Sc3CoC4 in Immm (-1% uniaxial strain along [100]) was studied in PET-OMat-S (machine-learned potential), where its elastic strain energy equals 0.757 meV per atom and its uniaxial normal stress (compression negative) equals -2.212 GPa.
Cd6S5Te in P3m1, no. 156 (-2.25% biaxial strain in the (0001) plane) was studied in PBEsol, where its elastic strain energy equals 8.559 meV per atom and its average in-plane normal stress (+ tensile, − compressive) equals -2.171 GPa.
Within MACE-MPA-0 (machine-learned potential), Rb4SeS4 in P-43m, no. 215 (+1.5% shear strain between [110] and [001]) is found to have an elastic strain energy of 0.140 meV per atom and a stress in shear of 0.082 GPa.
ordered W0.5Mo0.5S2 in P-3m1, no. 164 (-0.5% biaxial strain in the (0001) plane) was studied in SevenNet-0+D3(BJ) (machine-learned potential), where its elastic strain energy equals 0.824 meV per atom and its average in-plane normal stress (+ tensile, − compressive) equals -1.574 GPa.
Within PBE, Zn3P2O8 in C2/c (+0.8% uniaxial strain along [010]) is found to have an elastic strain energy of 0.137 meV per atom and a uniaxial normal stress (compression negative) of 0.474 GPa.
Sc2GaAlO6 in Cm (-2% uniaxial strain along [010]) was studied in r2SCAN, where its elastic strain energy equals 4.248 meV per atom and its uniaxial normal stress (compression negative) equals -6.288 GPa.
Within PBEsol, ordered Ge0.5625Si0.4375 in Pm, no. 6 (+2.4% biaxial strain in the (100) plane) (remark: doubtful) is found to have an elastic strain energy of 13.20 meV per atom.
Zn2SnGeO6 in C2/m, no. 12 (+1% uniaxial strain along [001]) was studied in r2SCAN, where its elastic strain energy equals 0.752 meV per atom and its uniaxial normal stress (compression negative) equals 2.414 GPa.
Within EAM (force field), Ti3MoCo2 in Fmm2, no. 42 (+2% uniaxial strain along [100]) is found to have an elastic strain energy of 2.491 meV per atom and a uniaxial normal stress (compression negative) of 2.559 GPa.
wurtzite ZnO in P63mc (+5.4% shear strain between [1-100] and [0001]) was studied in SevenNet-0 (machine-learned potential), where its elastic strain energy equals 3.946 meV per atom and its stress in shear equals 1.890 GPa.
Ta2WRu in P4/mmm, no. 123 (-3% uniaxial strain along [110]) was studied in PET-OMat-S (machine-learned potential), where its elastic strain energy equals 13.37 meV per atom and its uniaxial normal stress (compression negative) equals -8.660 GPa.
Within rigid-ion Morse (force field), cubic perovskite barium titanate (+1% biaxial strain in the (111) plane) is found to have an elastic strain energy of 2.946 meV per atom and an average in-plane normal stress (+ tensile, − compressive) of 3.615 GPa.
Within revPBE, a two-dimensional crystal of InAsS4 (+1% biaxial strain in its plane) is found to have an elastic strain energy of 1.756 meV per atom and an average in-plane stress σ2D (+ tensile, − compressive) of 0.732 N/m.
Zn2InAlO5 in P63/mmc (-1% biaxial strain in the (0001) plane) was studied in MACE-MPA-0 (machine-learned potential), where its elastic strain energy equals 1.866 meV per atom and its average in-plane normal stress (+ tensile, − compressive) equals -2.567 GPa.
Within PET-OMat-S (machine-learned potential), potassium monofluorophosphate in Pnma, no. 62 (+1.2% uniaxial strain along [100]) is found to have an elastic strain energy of 0.214 meV per atom and a uniaxial normal stress (compression negative) of 0.326 GPa.
Within r2SCAN, ordered HgSe0.4Te0.6 in R3m, no. 160 (+3% biaxial strain in the (001) plane) is found to have an elastic strain energy of 13.35 meV per atom and an average in-plane normal stress (+ tensile, − compressive) of 2.032 GPa.
Within LDA, Mg6CdZnSe8 in Cmmm (-1% biaxial strain in the (100) plane) is found to have an elastic strain energy of 2.001 meV per atom and an average in-plane normal stress (+ tensile, − compressive) of -1.551 GPa.
Pt5NiSi3 in Amm2, no. 38 (-2% biaxial strain in the (001) plane) was studied in CHGNet 0.3.0 (machine-learned potential) (remark: doubtful: it relaxed to a cell whose proportions differ from the given one's by over 8%), where its elastic strain energy equals 7.337 meV per atom and its average in-plane normal stress (+ tensile, − compressive) equals -0.866 GPa.
Within CHGNet 0.3.0 (machine-learned potential), Hf3Al3C5 in P6_3/mmc, no. 194 (-2% biaxial strain in the (0001) plane) is found to have an elastic strain energy of 9.191 meV per atom and an average in-plane normal stress (+ tensile, − compressive) of -6.616 GPa.
Within PBEsol, beta-tridymite SiO2 in P63/mmc (-1% uniaxial strain along [1-100]) is found to have an elastic strain energy of 0.784 meV per atom and a uniaxial normal stress (compression negative) of -1.477 GPa.
Within SevenNet-0 (machine-learned potential), Co10Pd5Ni in Pm, no. 6 (-1% uniaxial strain along [001]) is found to have an elastic strain energy of 0.811 meV per atom and a uniaxial normal stress (compression negative) of -2.073 GPa.
MgZn5O6 in P31m, no. 157 (+2% biaxial strain in the (10-10) plane, other dimensions held) was studied in PBEsol, where its elastic strain energy equals 8.302 meV per atom and its average in-plane normal stress (+ tensile, − compressive) equals 5.715 GPa.
Within MACE-MPA-0 (machine-learned potential), WMoZn12 in R-3m (-4.5% biaxial strain in the (0001) plane) is found to have an elastic strain energy of 62.59 meV per atom and an average in-plane normal stress (+ tensile, − compressive) of -14.87 GPa.
ordered MoS1.5Te0.5 in P3m1, no. 156 (+4.5% uniaxial strain along [0001]) was studied in PET-OMAD-S+D3(BJ) (machine-learned potential), where its elastic strain energy equals 8.399 meV per atom and its uniaxial normal stress (compression negative) equals 2.989 GPa.
GeSiN2O in P21 (-1.5% biaxial strain in the (100) plane) was studied in PBE, where its elastic strain energy equals 4.432 meV per atom and its average in-plane normal stress (+ tensile, − compressive) equals -3.471 GPa.
Within MACE-MPA-0+D3(BJ) (machine-learned potential), ordered CdS0.5Se0.5 in P3m1, no. 156 (+0.75% biaxial strain in the (11-20) plane) is found to have an elastic strain energy of 0.610 meV per atom and an average in-plane normal stress (+ tensile, − compressive) of 0.488 GPa.
Within PBEsol, Ba2ScNbO6 in P4/mmm, no. 123 (-3% biaxial strain in the (001) plane) is found to have an elastic strain energy of 30.94 meV per atom and an average in-plane normal stress (+ tensile, − compressive) of -12.50 GPa.
Within MACE-MPA-0 (machine-learned potential), MnP2FeO6 in R3, no. 146 (-1% biaxial strain in the (0001) plane) (remark: doubtful: it relaxed to a cell whose proportions differ from the given one's by over 8%) is found to have an elastic strain energy of 0.848 meV per atom and an average in-plane normal stress (+ tensile, − compressive) of -0.657 GPa.
tetragonal PbTiO3 in P4mm (+1.5% uniaxial strain along [100]) was studied in PBE, where its elastic strain energy equals 1.131 meV per atom and its uniaxial normal stress (compression negative) equals 1.730 GPa.
Within MACE-MPA-0 (machine-learned potential), ordered Co2Si0.75Ge0.25 in Pm, no. 6 (-3% uniaxial strain along [010], other dimensions held) is found to have an elastic strain energy of 11.50 meV per atom and a uniaxial normal stress (compression negative) of -11.66 GPa.
MnCoTe2S2 in Pm, no. 6 (+3.6% biaxial strain in the (001) plane) was studied in PET-OMat-S (machine-learned potential), where its elastic strain energy equals 27.34 meV per atom and its average in-plane normal stress (+ tensile, − compressive) equals 5.523 GPa.
Within MACE-MPA-0 (machine-learned potential), ScCu2GaO4 in P-3m1, no. 164 (-0.8% uniaxial strain along [0001]) is found to have an elastic strain energy of 0.714 meV per atom and a uniaxial normal stress (compression negative) of -2.294 GPa.